Simulation summary

Compound	Space group	Case	Functional	Remark	Result
α-cristobalite SiO$_2$(101) surface with 4.9 single silanol groups/nm²	-	reaction O-AlMe2* + tBuOH → O-AlMe(OtBu)* + CH4 (co-reactant's ligand exchange; following O-H* + AlMe3 → O-AlMe2* + CH4; the grafted Al is bonded to one O and one OH of the surface), A$_{cell}$ = 1.63 nm²	transition-state theory on RPBE//r2SCAN+rVV10	r2SCAN+rVV10 missed its lab check on barriers	log10(k$_f$/s⁻¹) at 100 °C starting from the adsorbed pre-reaction complex 3.4; log10(k$_f$/s⁻¹) at 200 °C starting from the adsorbed pre-reaction complex 5.3; log10(k$_f$/s⁻¹) at 300 °C starting from the adsorbed pre-reaction complex 6.6; log10(k$_f$/s⁻¹) at 400 °C starting from the adsorbed pre-reaction complex 7.5
hexagonal zinc oxide	P6$_3$mc	wurtzite, uniaxial compression along [0001], all other stress components relaxed	HSE06 on r2SCAN geometries	on a coarse k-mesh that may miss the band edges	bandgap at the r2SCAN peak stress 2.65 eV
[Sc(C$_6$H$_5$O$_2$)(H$_2$O)$_6$]²⁺(aq)	-	pentagonal bipyramidal, singlet, ligand bound by 1 phenolic O, protonated at phenolic O; ligand, in any protonation state: catecholate	B3LYP-D4/C-PCM with 12 explicit outer waters	-	mean bond length from Sc to the ligand's phenolic O 1.943 Å; mean Sc–O(aqua) distance 2.249 Å; number of solute–H···OH₂ hydrogen bonds to the outer waters 10; number of H-bonds accepted from outer-shell waters 3
amorphous In-Ga-O with In:Ga = 2:1	-	O atom (bonded to 2 In and 1 Ga; 3.58 Å from the defect) at an O vacancy (charge +2; the missing O was bonded to 2 In and 1 Ga; nearest metals Ga at 2.1 Å, In at 2.3 Å, In at 2.4 Å, In at 3.4 Å and In at 3.6 Å)	r2SCAN	not checked against measurements; a learned potential made the glass; without the cell's charged background, about 0.2 eV higher per unit of positive charge; with the core hole its sign may differ	initial-state O 1s core-level shift (CLS) from the mean O binding energy in the defect-free film 0.15 eV; ΔE$_B$(O 1s, initial state) with respect to the same site in the defect-free cell 0.22 eV
wurtzite aluminum nitride	P6$_3$mc	O-Si pair (O$_{\mathrm{N}}$–Si$_{\mathrm{Al}}$), charge +1, spin 1/2, about Cs symmetry, nucleus: Al with 1 O at 1.82 Å and 3 N at 1.86 to 1.89 Å, 3.35 Å from the atom with the most spin, mean of 2 alike	PBEsol on HSE06 geometries	this charge is never the stable one; the isotropic part lacks core polarization	²⁷Al Fermi contact coupling A$_{iso}$ -2.25 MHz; ²⁷Al dipolar hyperfine coupling b (A$_∥$ = a$_{iso}$ + 2b) 0.97 MHz
bare Ag(111)	-	ordered monolayer of the thiol C12H23F3S (R-SH → RS* + ½ H2, R = 12,12,12-trifluorododecyl), 4.63 molecules per nm², 1 per cell	rev-vdW-DF2	this kind of calculation missed its lab check; without the metal adatoms that real thiolates bind; such tilts were far too large	tail-group tilt (from surface normal) 37 deg
reaction Ru(cod)(CO)3* → Ru(CO)3* + cod* on Ru(0001) precovered with 7.5 CO per nm²	-	1.59 nm² cell, cod: 1,5-cyclooctadiene	harmonic transition-state theory on r2SCAN+rVV10//rev-vdW-DF2	the same calculation in rev-vdW-DF2 missed its lab check on clean surfaces' barriers; a ligand is bound by another atom than usual; only an estimate, as no saddle converged; may be too fast, as any rise to the separated fragments isn't counted	log10 of the forward rate constant in s⁻¹ at 200 °C -12.2; log10 of the forward rate constant in s⁻¹ at 300 °C -7.8; log10 of the forward rate constant in s⁻¹ at 400 °C -4.8
Si(100)-(2×1) surface with all dimers doubly occupied by Cl (one per dimer atom)	-	recoil ejection of Si from the surface, 0 K, 1.18 nm² cell, one trajectory: Si kicked outward along the normal with 13.44 eV, 4 Si-Si bonds to the surface, 3.15 Å below the topmost atom	r2SCAN molecular dynamics	-	E$_{kin}$,⊥ of the Si atom at 203.5 fs 0.27 eV